Simulation summary

Compound  Case  Theory  Remark  Result
InGaZnO4 with an amorphous structure  Zn atom (bonded to 4 O; 3.07 Å from the defect) at an O vacancy holding two H (charge 0; as two H on metals; the missing O was bonded to 2 Ga and 1 Zn; nearest metals Ga at 1.7 Å, Ga at 1.9 Å, Zn at 2.0 Å, Zn at 3.8 Å and In at 3.9 Å)  HSE06 on r²SCAN geometries  such values missed their lab check; a learned potential made the glass; the sign means little, as η is near 1  ⁶⁷Zn quadrupolar coupling constant C_Q -25.8 MHz
amorphous SiO2 functionalized with Si-CH3 at 4.1 groups per nm²  etch step (*O)2Si(CH3)2 + HCl(g) → (*O)SiCl(CH3)2 + *OH (HCl breaking the Si-O back bond), attack on the 1.65 Å bond of the Si with pre-reaction bonds to O (1.64, 1.65 Å) and C (1.84, 1.85 Å), in a cell of 1.45 nm²  r²SCAN+rVV10  not checked against measurements; one patch of a glass that a learned potential made; one site of one small amorphous model  reactant adsorption energy (negative if bound) -0.32 eV; energy change on forming the product from the separated reactants at the most favourable site identified -0.76 eV